At the PBEsol level, Tl2AgRhCl6 (space group Fm-3m) shows a volume per atom of 24 Å³ per atom. At the HSE06 level, Co2Fe2Sn (space group No. 166) (remark: doubtful: it includes the strain energy of another functional's geometry) shows an E_f of -0.1 eV/atom. At the LDA level, AsHgSb (space group No. 156) (+1% isotropic strain within the (0001) plane) (remark: doubtful: it relaxed to a cell whose proportions differ from the given one's by over 8%) shows a volume per atom of 24 Å³ per atom. At the AM05 level, Ge7Si4Sn3 (space group No. 160) (ordered, space group R3m, 43% unlike pairs) shows an E_f of 0.1 eV/atom. According to PBEsol, CuInSe2 (space group R-3m) (+1.5% biaxial strain in the (0001) plane) has an electronic density of states near the Fermi level (within about 0.2 eV) of 0.513 states/eV per atom, a mean Fermi velocity ⟨vF⟩ of 4.768 10⁵ m/s, an energy relative to the unstrained structure of 3.431 meV per atom and an average in-plane stress (tensile positive) of 1.755 GPa. According to PBEsol, a 2D sheet of S2Sb2Se (biaxially strained in plane by -1.5%) has an electron band mass of 0.19 mₑ. According to PBEsol, CoGeRuZr (space group No. 216) (remark: without LO-TO splitting) has a highest Γ-point phonon frequency of 223 cm⁻¹. According to r2SCAN, alpha-Ga4GeO8 (+3% [010] uniaxial strain, lateral dimensions fixed) has an energy relative to the unstrained structure of 10.90 meV per atom and a uniaxial tensile stress (negative in compression) of 10.79 GPa.